LuZr8 (P6/mmm); MACE-MPA-0 (machine-learned potential); G_Hill: 41.36 GPa; isotropic Young's modulus in the Voigt–Reuss–Hill (VRH) scheme: 108.0 GPa; elastic modulus C11: 157.3 GPa; elastic modulus C12: 69.17 GPa; elastic modulus C13: 55.09 GPa; elastic modulus C33: 158.7 GPa
CoPt2Pd3 (R32); HSE06; calculated band gap: 0.00 eV
Hf2NbSe2Te4 (P3m1); M11-L; DOS within ~0.2 eV of EF: 0.405 states/eV per atom
C4H11NO2 (P2_1/c); r2SCAN+D3(BJ) (remark: without LO-TO splitting); ω_max(Γ): 3504 cm-1
HfVAg (P4/nmm); r2SCAN; crystal density: 10.80 g/cm³; avg. NN distance rNN: 2.766 Å; cell parameter a: 3.266 Å; ⟨dNN⟩ (V site, 14-fold coordination): 2.955 Å
Cr3Mn (Cmcm); PBEsol; crystal density: 8.016 g/cm³; avg. NN distance rNN: 2.406 Å; cell parameter a: 5.594 Å; unit-cell edge length b: 7.906 Å; cell length c: 3.952 Å; ⟨dNN⟩ (Mn site, 14-fold coordination): 2.578 Å
PtAgCuAl5 (P3m1); PBEsol; formation enthalpy: -0.32 eV/atom
GeClBr (C2/m), under 2 GPa pressure; r2SCAN+rVV10; cell parameter a: 11.59 Å; unit-cell edge length b: 3.836 Å; cell length c: 7.088 Å; crystal density: 4.029 g/cm³; avg. NN distance rNN: 2.493 Å; shortest Ge–neighbor distance in the first coordination shell: 2.399 Å
Nb2SnS6 (C2/m); r2SCAN+rVV10; calculated band gap: 0.00 eV
Ti2TaNbCo12 (P4/mmm); HSE06 (remark: doubtful: it includes the strain energy of another functional's geometry); formation enthalpy: 0.22 eV/atom
MgSc2O4 (Cmce), using the MgLu2O4 cell parameters; r2SCAN0; calculated band gap: 6.00 eV
Ga2AlAs3 (I-4m2); LDA; calculated band gap: 0.87 eV
Ge3Si3C4 (Imm2), strained +1.5% in shear between [010] and [100]; PBEsol; DOS within ~0.2 eV of EF: 0.137 states/eV per atom; E(ε) − E(0): 0.605 meV atom⁻¹; shear stress component: 1.018 GPa
ZnIn4P4Se (R3m), +0.8% (0001) biaxial strain; r2SCAN; hole effective mass (harmonic mean over directions): 0.206 m₀; E(ε) − E(0): 1.379 meV atom⁻¹; average in-plane stress (tensile positive): 1.109 GPa
Y2Co2CIn2 (C2/m), under 10 GPa pressure; PBEsol; DOS within ~0.2 eV of EF: 0.665 states/eV per atom
InB3N4 (Amm2), -0.75% (010) biaxial strain; r2SCAN (remark: doubtful: two programs disagree under PBEsol); CBM effective mass: 0.38 m₀